Compound & System & Method & Remark & Result \\
\hline
clean cobalt (0001) surface & reaction C6H17N2Si* + H2 → SiMe2(NMe2)2 + H* at a full inhibitor layer of bis(dimethylamino)dimethylsilane (bound by SiMe2(NMe2)2 → SiC6H17N2* + ½ H2; 0.7 per nm²), 1.47 nm² surface unit cell & rev-vdW-DF2//r2SCAN+rVV10 & r2SCAN+rVV10 missed its lab check on layers' densities and losses & reaction energy (from the separated reactants to the adsorbed products) -0.84 eV; reaction energy (from the separated reactants to the separated products) 0.36 eV; desorption energy of the gaseous product 1.20 eV \\
ReO + O channel of gas-phase ReO2 dissociation & - & PBE0-D3(BJ)//ωB97X-D3(BJ) & not checked against measurements; a ground state's spin is unsure; lacks the spin-orbit correction & bond dissociation energy at 0 K 6.86 eV \\